Within HSE06 with spin-orbit coupling, Bi2O2(C2O4) (space group I-42m) is found to have an overall proportion of VBM spin polarization along one axis from HSE06 of 50 %, a valley splitting at the valence band maximum (HSE06) of 0.000 meV and a proportion of Rashba-type spin texture at the VB edge calculated with HSE06 of 88 %.